Within r2SCAN+rVV10, a free-standing (100) slab of antipolar orthorhombic (Pbca) Hf₀.₅Zr₀.₅O₂ with 6 cation layers (indexed on a 10.0 × 5.2 × 5.1 Å cell, Hf and Zr in alternate planes, with 3 H2O taken up on each face per 27 Å² cell) (remark: not checked against measurements) is found to have an average QTAIM charge of surface H₂O without cation coordination of 0.00 e.